Simulation summary

Sc2Se3 (scandium sesquiselenide) (space group R-3m) / r²SCAN+D4 / net magnetization 0.00 μB per atom
intermetallic ZrGa2Al (space group P-3m1) / r²SCAN / net magnetization 0.00 μB per atom
NaSrMoReO8 (space group I-4) / HSE06 / net magnetization 0.00 μB per atom
HfAl2Si (hafnium aluminum silicide) (space group I-4m2) / r²SCAN / net magnetization 0.00 μB per atom